Calculated properties

r2SCAN+rVV10 predicts that InCp adsorbed on hydroxylated wurtzite ZnO(10-10), with 3.0 terminal OH, 3.0 bridging OH and 3.0 H2O per nm² (coverage 0.75 per nm², intact) has a shortest adsorbate-surface C(ads)···H(surf) contact (non-bonded) of 2.39 Å and a largest adsorption-induced change in In-C bond length of 0.011 Å. r2SCAN+rVV10 predicts that acetylacetone (enol) adsorbed on Si(110), with one H on each top Si atom (molecular adsorption, coverage 0.80 nm⁻²) (remark: at best metastable, as a reacted form is lower in r2SCAN+rVV10) has a shortest adsorbate-surface C(ads)···H(surf) contact (non-bonded) of 2.66 Å. r2SCAN+rVV10 gives acetylacetone (enol) adsorbed on β-Si3N4(0001) with 6.0 NH2 and 6.0 NH per nm² (coverage 0.67 per nm², intact) (remark: at best metastable, as a reacted form is lower in r2SCAN+rVV10) a shortest adsorbate-surface C(ads)···H(surf) contact (non-bonded) of 2.56 Å. r2SCAN+rVV10 gives COS on 2×1-reconstructed Si₀.₅Ge₀.₅(100) with both atoms of each dimer capped by one H (molecular adsorption, coverage 0.82 nm⁻²) (remark: one random arrangement of the alloy) a shortest adsorbate-surface C(ads)···H(surf) contact (non-bonded) of 2.75 Å, a largest adsorption-induced change in S-C bond length of 0.001 Å and a largest adsorption-induced change in C-O bond length of 0.000 Å. r2SCAN+rVV10 gives NiCp2 adsorbed on amorphous SiO2 with 4.1 OH per nm² (molecular adsorption, coverage 0.69 nm⁻²) (remark: one small patch, and a learned potential made the glass; the surface is metastable, as it has a lower form) a shortest adsorbate-surface C(ads)···H(surf) contact (non-bonded) of 2.17 Å, a largest adsorption-induced change in Ni-C bond length of 0.016 Å and a largest C-C bond length change, adsorbed minus free molecule of 0.010 Å. r2SCAN+rVV10 gives 2,3-dimethyl-1,3-butadiene adsorbed on hydroxylated α-Al2O3(0001), with 15.3 bridging OH per nm² (molecular adsorption, coverage 0.73 nm⁻²) a shortest adsorbate-surface C(ads)···H(surf) contact (non-bonded) of 2.30 Å.